Computed values

- ScInO3 in R32: MACE-MPA-0 (machine-learned potential) elastic modulus C44 68.10 GPa, polycrystalline Poisson's ratio ν (Hill average) 0.313, longitudinal sound velocity vl (polycrystalline) 6.789 km s⁻¹, polycrystalline shear wave velocity 3.544 km s⁻¹, Debye temperature from elastic constants 506.7 K
- cubic Li₂IrZn in F-43m, #216: DFT (PBEsol) elastic modulus C44 71.02 GPa, polycrystalline Poisson's ratio ν (Hill average) 0.336
- trigonal YScGa₂O₆ in P-3m1, #164: SevenNet-0 (machine-learned potential) elastic modulus C44 98.99 GPa, polycrystalline Poisson's ratio ν (Hill average) 0.315, longitudinal sound velocity vl (polycrystalline) 7.165 km s⁻¹, polycrystalline shear wave velocity 3.721 km s⁻¹, Debye temperature from elastic constants 540.5 K
- Hf2NbMoC4 in R3m: PET-OMat-S (machine-learned potential) elastic modulus C44 199.6 GPa, polycrystalline Poisson's ratio ν (Hill average) 0.231, longitudinal sound velocity vl (polycrystalline) 6.879 km s⁻¹, polycrystalline shear wave velocity 4.068 km s⁻¹, Debye temperature from elastic constants 591.6 K